First-principles data

the elementary step SiH2I2* → SiHI2* + H* on the Si-terminated (10-12) surface of NbSi2 at a preadsorbed Si coverage of 13.7 nm⁻² (surface cell area 1.53 nm²) was studied in r²SCAN+rVV10//rev-vdW-DF2 (remark: the same calculation in rev-vdW-DF2 missed its lab check on clean surfaces' barriers; the layer has a lower arrangement that the search missed), where its activation energy from the adsorbed reactant equals 0.55 eV, its transition-state energy relative to the separately adsorbed products equals 1.64 eV and its saddle-point energy with respect to the gaseous reactant equals -0.08 eV.
A C atom (in C13H17HfO; bonded to H, 2 C and Hf; C-C 1.41 to 1.42 Å, C-Hf 2.55 Å; one of 4 alike) of the adsorbed product of the step O-H* + Hf(MeCp)2Me(OMe) → O-Hf(MeCp)2(OMe)* + CH4 on (0001)-oriented α-Al2O3 with its surface hydroxylated to 15.3 bridging OH per nm² (θ = 0.73 nm⁻²) was studied in r²SCAN ΔSCF on r²SCAN+rVV10 geometries (remark: not checked against measurements; the product may have lower forms), where its core-level C 1s binding-energy shift (relative to C bonded to H, 2 C and Hf in gaseous Hf(MeCp)2Me(OMe), a mean over 4 such atoms) equals -1.61 eV, its initial-state part of the C 1s shift (relative to C bonded to H, 2 C and Hf in gaseous Hf(MeCp)2Me(OMe), a mean over 4 such atoms) equals -0.86 eV and its final-state (screening) part of the C 1s shift (relative to C bonded to H, 2 C and Hf in gaseous Hf(MeCp)2Me(OMe), a mean over 4 such atoms) equals -0.75 eV.
The Sn_Hf–N_i center in monoclinic HfO2 (charge 0, spin 1/2, about C1 symmetry, nucleus: O with 1 N at 1.32 Å and 2 Hf at 2.15 to 2.48 Å, part of the defect, 1.32 Å from the atom with the most spin) was studied in HSE06, where its p-orbital spin population in the atom's PAW sphere equals 0.303 electrons.
The band of the symmetric Si-C stretch of CH3 bonded to Si (one mode per cell) at the reacting site after the step SiMe3(NMe2) → SiMe3* + NMe2* on ZrO2(-111) (monoclinic, clean surface) (cell area 1.3 nm²) was studied in PBEsol (remark: the product may have lower forms), where its average bond length for the stretching mode equals 1.872 angstrom.